Computed values

r²SCAN gives tetragonal ScCoNi<sub>2</sub>C in No. 123 a Drude plasma energy ħΩ_p of 2.90 eV, an rms band velocity at the Fermi level of 3.14 ×10⁵ m/s, a product of resistivity and mean free path of 20.4 ×10⁻¹⁶ Ω m², an ω<sub>p</sub>,min of 2.85 eV, an ω<sub>p</sub>,max of 2.98 eV and a ρλ along the most favorable axis of 17.8 ×10⁻¹⁶ Ω m².
r²SCAN predicts that ScNiZn in Cmcm has a Drude plasma energy ħΩ_p of 4.75 eV, an rms band velocity at the Fermi level of 4.72 ×10⁵ m/s, a product of resistivity and mean free path of 11.4 ×10⁻¹⁶ Ω m², an ω<sub>p</sub>,min of 4.17 eV, an ω<sub>p</sub>,max of 5.68 eV and a ρλ along the most favorable axis of 9.26 ×10⁻¹⁶ Ω m².
r²SCAN predicts that monoclinic V<sub>9</sub>Ir in No. 12 has a Drude plasma energy ħΩ_p of 4.73 eV, an rms band velocity at the Fermi level of 3.15 ×10⁵ m/s, a product of resistivity and mean free path of 7.76 ×10⁻¹⁶ Ω m², an ω<sub>p</sub>,min of 4.43 eV, an ω<sub>p</sub>,max of 5.15 eV and a ρλ along the most favorable axis of 7.01 ×10⁻¹⁶ Ω m².
r²SCAN predicts that tetragonal BaZn<sub>2</sub>GaAl in No. 119 has a Drude plasma energy ħΩ_p of 5.47 eV, an rms band velocity at the Fermi level of 7.90 ×10⁵ m/s, a product of resistivity and mean free path of 13.5 ×10⁻¹⁶ Ω m², an ω<sub>p</sub>,min of 4.27 eV, an ω<sub>p</sub>,max of 5.98 eV and a ρλ along the most favorable axis of 11.4 ×10⁻¹⁶ Ω m².
r²SCAN gives orthorhombic Sc<sub>5</sub>CP<sub>2</sub> in No. 55 a Drude plasma energy ħΩ_p of 2.19 eV, an rms band velocity at the Fermi level of 2.36 ×10⁵ m/s, a product of resistivity and mean free path of 26.1 ×10⁻¹⁶ Ω m², an ω<sub>p</sub>,min of 1.56 eV, an ω<sub>p</sub>,max of 2.81 eV and a ρλ along the most favorable axis of 17.0 ×10⁻¹⁶ Ω m².
r²SCAN predicts that Cu5Sn2S7 in C2 has a Drude plasma energy ħΩ_p of 2.03 eV, an rms band velocity at the Fermi level of 2.88 ×10⁵ m/s, a product of resistivity and mean free path of 36.7 ×10⁻¹⁶ Ω m², an ω<sub>p</sub>,min of 1.72 eV, an ω<sub>p</sub>,max of 2.19 eV and a ρλ along the most favorable axis of 31.7 ×10⁻¹⁶ Ω m².
r²SCAN gives orthorhombic SrLaRh<sub>2</sub>O<sub>6</sub> in No. 31 a Drude plasma energy ħΩ_p of 1.38 eV, an rms band velocity at the Fermi level of 1.46 ×10⁵ m/s, a product of resistivity and mean free path of 41.8 ×10⁻¹⁶ Ω m², an ω<sub>p</sub>,min of 1.33 eV, an ω<sub>p</sub>,max of 1.44 eV and a ρλ along the most favorable axis of 37.7 ×10⁻¹⁶ Ω m².
r²SCAN gives tetragonal La<sub>2</sub>MgZn<sub>4</sub>Ga<sub>3</sub> in No. 115 a Drude plasma energy ħΩ_p of 4.49 eV, an rms band velocity at the Fermi level of 6.90 ×10⁵ m/s, a product of resistivity and mean free path of 17.5 ×10⁻¹⁶ Ω m², an ω<sub>p</sub>,min of 3.58 eV, an ω<sub>p</sub>,max of 4.89 eV and a ρλ along the most favorable axis of 14.8 ×10⁻¹⁶ Ω m².
r²SCAN predicts that hexagonal Sc<sub>6</sub>RhSb<sub>2</sub> in No. 189 has a Drude plasma energy ħΩ_p of 2.03 eV, an rms band velocity at the Fermi level of 2.58 ×10⁵ m/s, a product of resistivity and mean free path of 32.5 ×10⁻¹⁶ Ω m², an ω<sub>p</sub>,min of 1.43 eV, an ω<sub>p</sub>,max of 2.86 eV and a ρλ along the most favorable axis of 16.8 ×10⁻¹⁶ Ω m².
r²SCAN predicts that Ca5Ga4Al in P4/mmm has a Drude plasma energy ħΩ_p of 6.20 eV, an rms band velocity at the Fermi level of 9.17 ×10⁵ m/s, a product of resistivity and mean free path of 12.0 ×10⁻¹⁶ Ω m², an ω<sub>p</sub>,min of 5.98 eV, an ω<sub>p</sub>,max of 6.31 eV and a ρλ along the most favorable axis of 11.6 ×10⁻¹⁶ Ω m².
r²SCAN gives Sc6NiGa5 in Cmmm a Drude plasma energy ħΩ_p of 2.60 eV, an rms band velocity at the Fermi level of 3.16 ×10⁵ m/s, a product of resistivity and mean free path of 25.7 ×10⁻¹⁶ Ω m², an ω<sub>p</sub>,min of 2.55 eV, an ω<sub>p</sub>,max of 2.64 eV and a ρλ along the most favorable axis of 24.5 ×10⁻¹⁶ Ω m².
r2SCAN+rVV10 predicts that Au4Bi3Sb in Pm-3m has a Drude plasma energy ħΩ_p of 9.07 eV, an rms band velocity at the Fermi level of 12.9 ×10⁵ m/s and a product of resistivity and mean free path of 8.04 ×10⁻¹⁶ Ω m².
r2SCAN+rVV10 predicts that orthorhombic SnBi<sub>3</sub> in No. 59 has a Drude plasma energy ħΩ_p of 6.28 eV, an rms band velocity at the Fermi level of 10.6 ×10⁵ m/s, a product of resistivity and mean free path of 14.3 ×10⁻¹⁶ Ω m², an ω<sub>p</sub>,min of 3.96 eV, an ω<sub>p</sub>,max of 8.39 eV and a ρλ along the most favorable axis of 9.06 ×10⁻¹⁶ Ω m².
r²SCAN gives Pd2Au6Ga in P-1 a Drude plasma energy ħΩ_p of 6.64 eV, an rms band velocity at the Fermi level of 9.26 ×10⁵ m/s, a product of resistivity and mean free path of 10.7 ×10⁻¹⁶ Ω m², an ω<sub>p</sub>,min of 6.34 eV, an ω<sub>p</sub>,max of 6.99 eV and a ρλ along the most favorable axis of 9.85 ×10⁻¹⁶ Ω m².
r²SCAN predicts that cubic La<sub>12</sub>Co<sub>6</sub>Ag in No. 204 has a Drude plasma energy ħΩ_p of 1.95 eV, an rms band velocity at the Fermi level of 2.10 ×10⁵ m/s, a product of resistivity and mean free path of 30.3 ×10⁻¹⁶ Ω m² and a degree of spin polarization of the current of 2 %.
r²SCAN gives Mg3Rh4Sn in R-3m a Drude plasma energy ħΩ_p of 5.40 eV, an rms band velocity at the Fermi level of 7.43 ×10⁵ m/s, a product of resistivity and mean free path of 12.9 ×10⁻¹⁶ Ω m², an ω<sub>p</sub>,min of 5.17 eV, an ω<sub>p</sub>,max of 5.52 eV and a ρλ along the most favorable axis of 12.4 ×10⁻¹⁶ Ω m².
r²SCAN gives hexagonal LaVGe<sub>3</sub> in No. 194 a Drude plasma energy ħΩ_p of 0.69 eV, an rms band velocity at the Fermi level of 1.86 ×10⁵ m/s, a product of resistivity and mean free path of 221 ×10⁻¹⁶ Ω m², an ω<sub>p</sub>,min of 0.57 eV, an ω<sub>p</sub>,max of 0.74 eV and a ρλ along the most favorable axis of 193 ×10⁻¹⁶ Ω m².
r²SCAN gives tetragonal Au<sub>2</sub>Be in No. 139 a Drude plasma energy ħΩ_p of 8.56 eV, an rms band velocity at the Fermi level of 12.9 ×10⁵ m/s, a product of resistivity and mean free path of 8.86 ×10⁻¹⁶ Ω m², an ω<sub>p</sub>,min of 8.45 eV, an ω<sub>p</sub>,max of 8.79 eV and a ρλ along the most favorable axis of 8.75 ×10⁻¹⁶ Ω m².
r²SCAN predicts that Ni2Rh9Cu in P4/mmm has a Drude plasma energy ħΩ_p of 6.10 eV, an rms band velocity at the Fermi level of 4.52 ×10⁵ m/s, a product of resistivity and mean free path of 6.77 ×10⁻¹⁶ Ω m², an ω<sub>p</sub>,min of 5.68 eV, an ω<sub>p</sub>,max of 6.30 eV and a ρλ along the most favorable axis of 6.18 ×10⁻¹⁶ Ω m².
r2SCAN+rVV10 gives trigonal platinum dibismuthide in No. 157 a Drude plasma energy ħΩ_p of 3.29 eV, an rms band velocity at the Fermi level of 5.97 ×10⁵ m/s, a product of resistivity and mean free path of 29.9 ×10⁻¹⁶ Ω m², an ω<sub>p</sub>,min of 2.88 eV, an ω<sub>p</sub>,max of 3.98 eV and a ρλ along the most favorable axis of 23.7 ×10⁻¹⁶ Ω m².
r²SCAN gives hexagonal Ti<sub>4</sub>ZnC<sub>3</sub> in No. 194 a Drude plasma energy ħΩ_p of 3.26 eV, an rms band velocity at the Fermi level of 4.41 ×10⁵ m/s, a product of resistivity and mean free path of 21.0 ×10⁻¹⁶ Ω m², an ω<sub>p</sub>,min of 1.77 eV, an ω<sub>p</sub>,max of 3.79 eV and a ρλ along the most favorable axis of 16.0 ×10⁻¹⁶ Ω m².
r2SCAN+rVV10 gives monoclinic Ra<sub>5</sub>GeBr<sub>5</sub> in No. 12 a Drude plasma energy ħΩ_p of 1.97 eV, an rms band velocity at the Fermi level of 4.30 ×10⁵ m/s, a product of resistivity and mean free path of 56.2 ×10⁻¹⁶ Ω m², an ω<sub>p</sub>,min of 1.60 eV, an ω<sub>p</sub>,max of 2.24 eV and a ρλ along the most favorable axis of 44.7 ×10⁻¹⁶ Ω m².
r²SCAN predicts that orthorhombic Co<sub>2</sub>RhAl<sub>8</sub> in No. 71 has a Drude plasma energy ħΩ_p of 3.78 eV, an rms band velocity at the Fermi level of 6.00 ×10⁵ m/s, a product of resistivity and mean free path of 22.0 ×10⁻¹⁶ Ω m², an ω<sub>p</sub>,min of 3.26 eV, an ω<sub>p</sub>,max of 4.21 eV and a ρλ along the most favorable axis of 18.3 ×10⁻¹⁶ Ω m².
r²SCAN gives orthorhombic ScPd<sub>3</sub>Zn<sub>2</sub> in No. 65 a Drude plasma energy ħΩ_p of 4.23 eV, an rms band velocity at the Fermi level of 6.30 ×10⁵ m/s, a product of resistivity and mean free path of 18.6 ×10⁻¹⁶ Ω m², an ω<sub>p</sub>,min of 2.73 eV, an ω<sub>p</sub>,max of 5.77 eV and a ρλ along the most favorable axis of 10.5 ×10⁻¹⁶ Ω m².